## 4H-SiC, interstitial nickel atom
hybrid DFT (HSE06) results
remark: further charges may be stable
emission FWHM at 300 K for electron capture in charge state +1: 0.46 eV

## RbCdCl3 (Pnma), Rb vacancy
r2SCAN+rVV10 with HSE06 band edges results
remark: further charges may be stable
emission FWHM at 300 K for electron capture in charge state 0: 0.71 eV

## β-GeSe2 (P21/c), Se vacancy, site 4e at 0.17 0.02 0.19
hybrid DFT (HSE06) results
remark: further charges may be stable
full width at half maximum of the emission band at 300 K for hole capture at charge -1: 0.44 eV

## K6Na3GaSb4 (P63/mmc, #194), gallium on the sodium site
r2SCAN+rVV10 with HSE06 band edges results
remark: further charges may be stable
emission FWHM at 300 K for electron capture in charge state +1: 0.33 eV

## sapphire (Al2O3), zinc dopant on an aluminum site
hybrid DFT (HSE06) results
remark: further charges may be stable
emission FWHM at 300 K for electron capture in charge state 0: 0.64 eV

## MoSeS (P-3m1, #164), fluorine dopant on a sulfur site
r2SCAN+rVV10 with HSE06 band edges results
emission FWHM at 300 K for electron capture in charge state +1: 0.27 eV

## V2O3(SeO4)2 (C2/c), Cl on O's site, site 8f at 0.15 0.12 0.91
r2SCAN with HSE06 band edges results
full width at half maximum of the emission band at 300 K for hole capture at charge 0: 0.58 eV

## cubic Sc2O3 (Ia-3), interstitial Si
r2SCAN with HSE06 band edges results
full width at half maximum of the emission band at 300 K for hole capture at charge 0: 0.63 eV